We ran r²SCAN-D4//ωB97X-D3(BJ) on dissociative electron capture by gaseous PO2H to give PO2 + H⁻ (remark: not checked against measurements) and found that its 0 K thermochemical limit for the reaction is 2.57 eV.
We ran B2GP-PLYP-D3(BJ)//ωB97X-D3(BJ) on the electron-induced loss of a singly charged fluorine cation from gas-phase AsFBr leaving neutral AsBr and 2 free electrons (remark: not checked against measurements) and found that its 0 K thermochemical limit for the reaction is 21.64 eV.
When the gas-phase reaction e + GaCl → Ga⁺ + Cl + 2e is calculated with r²SCAN-D4//ωB97X-D3(BJ) (remark: not checked against measurements), the 0 K thermochemical limit for the reaction is 10.96 eV.
We ran ωB97M-V//ωB97X-D3(BJ) on dissociative electron capture by gaseous LuI2 to give LuI + I⁻ (remark: not checked against measurements) and found that its 0 K thermochemical limit for the reaction is -0.02 eV.
When the gas-phase ion-pair formation e⁻ + SH(NEt2) → SH⁻ + NEt2⁺ (rearranged) + e⁻ is calculated with B2GP-PLYP-D3(BJ)//ωB97X-D3(BJ) (remark: not checked against measurements), the 0 K thermochemical limit for the reaction is 5.32 eV.
When the electron-impact fragmentation of AsHBr2 gas into the cation AsHBr⁺ and the atomic anion Br⁻ is calculated with r²SCAN-D4//ωB97X-D3(BJ) (remark: not checked against measurements), the 0 K thermochemical limit for the reaction is 8.16 eV.
We ran ωB97M-V//ωB97X-D3(BJ) on the reaction AlF2Cl(g) + e⁻ → AlF2⁺(g) + Cl(g) + 2e⁻ (remark: not checked against measurements) and found that its 0 K thermochemical limit for the reaction is 13.62 eV.
When the gas-phase dissociative ionization e⁻ + AlMe2Br → AlMe2 + Br⁺ + 2 e⁻ is calculated with ωB97M-V//ωB97X-D3(BJ) (remark: not checked against measurements), the 0 K thermochemical limit for the reaction is 16.30 eV.
When the gas-phase dissociative electron attachment e⁻ + WF5(SMe) → WF5⁻ + SMe is calculated with r²SCAN-D4//ωB97X-D3(BJ) (remark: not checked against measurements), the 0 K thermochemical limit for the reaction is 0.52 eV.
We ran PBE0-D3(BJ)//ωB97X-D3(BJ) on the gas-phase ion-pair formation e⁻ + GaMe(NCO) → GaMe⁺ + NCO⁻ + e⁻ (remark: not checked against measurements) and found that its 0 K thermochemical limit for the reaction is 7.26 eV.
When the NH2⁺ + H2NS + 2e⁻ fragmentation channel of gas-phase S(NH2)2 under electron impact is calculated with r²SCAN-D4//ωB97X-D3(BJ) (remark: not checked against measurements), the 0 K thermochemical limit for the reaction is 13.41 eV.
We ran ωB97M-V//ωB97X-D3(BJ) on the gas-phase dissociative ionization e⁻ + ZnEt(OiPr) → Zn(OiPr) + C2H5⁺ + 2 e⁻ (remark: not checked against measurements) and found that its 0 K thermochemical limit for the reaction is 10.96 eV.
When dissociative ionization of gaseous Ti(SiH3)Cl3 to TiCl3⁺ + SiH3 + 2e⁻ by electron impact is calculated with PBE0-D3(BJ)//ωB97X-D3(BJ) (remark: not checked against measurements), the 0 K thermochemical limit for the reaction is 10.59 eV.
We ran ωB97M-V//ωB97X-D3(BJ) on the gas-phase ion-pair formation e⁻ + RhCp(C4H6) → Rh(C4H6)⁺ + Cp⁻ + e⁻ (ligand: butadiene) (remark: not checked against measurements) and found that its 0 K thermochemical limit for the reaction is 8.70 eV.
When the electron-induced loss of a singly charged oxygen cation from gas-phase SbO2Br leaving neutral SbOBr and 2 free electrons is calculated with r²SCAN-D4//ωB97X-D3(BJ) (remark: not checked against measurements), the 0 K thermochemical limit for the reaction is 16.07 eV.
When the gas-phase dissociative ionization e⁻ + InMe(NH3) → InMe⁺ + NH3 + 2 e⁻ is calculated with PBE0-D3(BJ)//ωB97X-D3(BJ) (remark: not checked against measurements), the 0 K thermochemical limit for the reaction is 7.63 eV.
We ran ωB97M-V//ωB97X-D3(BJ) on dissociative electron capture by gaseous TiHCl to give TiH + Cl⁻ (remark: not checked against measurements) and found that its 0 K thermochemical limit for the reaction is 1.32 eV.
When the gas-phase dissociative ionization e⁻ + InMe2(OSiMe3) → InMe(OSiMe3) + CH3⁺ + 2 e⁻ is calculated with B2GP-PLYP-D3(BJ)//ωB97X-D3(BJ) (remark: not checked against measurements), the 0 K thermochemical limit for the reaction is 12.34 eV.
We ran ωB97M-V//ωB97X-D3(BJ) on the gas-phase dissociative ionization e⁻ + WOCl4(OMe2) → WOCl3(OMe2) + Cl⁺ + 2 e⁻ (remark: not checked against measurements) and found that its 0 K thermochemical limit for the reaction is 15.44 eV.
We ran CCSD(T)//ωB97X-D3(BJ) on the reaction WOBr3(g) + e⁻ → WBr3⁺(g) + O(g) + 2e⁻ (remark: not checked against measurements; some of this molecule's thresholds have a large triples correction; a ground state's spin is unsure) and found that its 0 K thermochemical limit for the reaction is 15.08 eV.
We ran PBE0-D3(BJ)//ωB97X-D3(BJ) on the gas-phase dissociative electron attachment e⁻ + AlMe2(SiMe3) → AlMe(SiMe3) + CH3⁻ (remark: not checked against measurements) and found that its 0 K thermochemical limit for the reaction is 3.34 eV.
When the gas-phase dissociative ionization e⁻ + TaEtCl2 → TaEtCl + Cl⁺ + 2 e⁻ is calculated with r²SCAN-D4//ωB97X-D3(BJ) (remark: not checked against measurements; a ground state's spin is unsure), the 0 K thermochemical limit for the reaction is 17.88 eV.
When the gas-phase ion-pair formation e⁻ + Hf(MeCp)2Me(OMe) → Hf(MeCp)Me(OMe)⁺ + MeCp⁻ + e⁻ is calculated with PBE0-D3(BJ)//ωB97X-D3(BJ) (remark: not checked against measurements), the 0 K thermochemical limit for the reaction is 8.09 eV.
When the electron-induced loss of a singly charged fluorine cation from gas-phase HfF2(NH2) leaving neutral HfF(NH2) and 2 free electrons is calculated with ωB97M-V//ωB97X-D3(BJ) (remark: not checked against measurements; the spin-orbit correction may lower a closed shell slightly too much), the 0 K thermochemical limit for the reaction is 24.07 eV.
When the gas-phase dissociative ionization e⁻ + SiMe3(NCO) → SiMe3⁺ + NCO + 2 e⁻ is calculated with ωB97M-V//ωB97X-D3(BJ) (remark: not checked against measurements), the 0 K thermochemical limit for the reaction is 11.47 eV.
When the gas-phase ion-pair formation e⁻ + BMe(NMe2)2 → B(NMe2)2⁺ + CH3⁻ + e⁻ is calculated with r²SCAN-D4//ωB97X-D3(BJ) (remark: not checked against measurements), the 0 K thermochemical limit for the reaction is 9.13 eV.
When the gas-phase dissociative electron attachment e⁻ + AlF3(NCMe) → AlF2(NCMe) + F⁻ (NCMe: acetonitrile) is calculated with r²SCAN-D4//ωB97X-D3(BJ) (remark: not checked against measurements), the 0 K thermochemical limit for the reaction is 3.69 eV.
When the electron-impact fragmentation of InHI gas into the cation InI⁺ and the atomic anion H⁻ is calculated with ωB97M-V//ωB97X-D3(BJ) (remark: not checked against measurements), the 0 K thermochemical limit for the reaction is 8.90 eV.
When the gas-phase dissociative ionization e⁻ + BCpCl2 → BCpCl + Cl⁺ + 2 e⁻ is calculated with ωB97M-V//ωB97X-D3(BJ) (remark: not checked against measurements), the 0 K thermochemical limit for the reaction is 17.99 eV.
We ran PBE0-D3(BJ)//ωB97X-D3(BJ) on the gas-phase dissociative ionization e⁻ + WCl5 → WCl4 + Cl⁺ + 2 e⁻ (remark: not checked against measurements) and found that its 0 K thermochemical limit for the reaction is 15.76 eV.
We ran B2GP-PLYP-D3(BJ)//ωB97X-D3(BJ) on the process SiF(g) + e⁻ → Si(g) + F⁺(g) + 2e⁻ (remark: not checked against measurements) and found that its 0 K thermochemical limit for the reaction is 23.40 eV.
When the gas-phase dissociative ionization e⁻ + InMe3(PH3) → InMe3⁺ + PH3 + 2 e⁻ is calculated with ωB97M-V//ωB97X-D3(BJ) (remark: not checked against measurements), the 0 K thermochemical limit for the reaction is 8.34 eV.